Simulation summary

Q: What does HSE06 (relaxed in HSE06) give for N on O's site in amorphous InGaZnO4 of low density (4.75 g/cm³) (at an O site originally bonded to Ga at 1.83 Å, Ga at 1.85 Å, Zn at 1.90 Å) (remark: a learned potential made the glass; not checked against measurements, and a related check on crystals missed; the RPA puts such levels lower in energy; one site in one model; includes a lasting rearrangement of the glass)?
A: The transition level below conduction band (+1/-1) is 0.92 eV.

Q: What does RPBE//rev-vdW-DF2 give for the reaction CoH(PF3)4* + H* → Co(PF3)4* + H2* on Al/Co-terminated CoAl(110) (remark: this method puts whole depositions too far uphill)?
A: The reaction energy (each species adsorbed separately) is 0.97 eV.